First-principles data

Formula  Symmetry  Method  Formation energy [eV per atom]
SrAmHfTiO6  F-43m  r²SCAN+U  -3.49
Ba5Ag4In  P4/mmm  r2SCAN  -0.29
Cs4Au2Cl  Fdd2  r2SCAN  -0.80
InNbF6  R-3m  r2SCAN  -3.02
KCdSbBr6  P312  r²SCAN+rVV10  -1.07
Y5HfZn6  Immm  r2SCAN  -0.33
Mn2HfGe4O12  P4/nbm  r²SCAN+U  -2.29
Rb3LaP2S8  P21  r²SCAN+rVV10  -1.30